Computed values

Compound & Functional & TS F···C distance (bond cleavage) [angstrom] & Imaginary frequency of the transition state (magnitude, rigid slab) [cm^-1] & net Bader charge of the adsorbate at the transition state [e] & Change in forward activation energy on including zero-point energy [eV] \\
\hline
surface reaction CF$_3$_ads → CF$_2$_ads + F_ads on single-crystal Ir(211) & rev-vdW-DF2 & 1.75 & 268 & -0.44 & -0.03 \\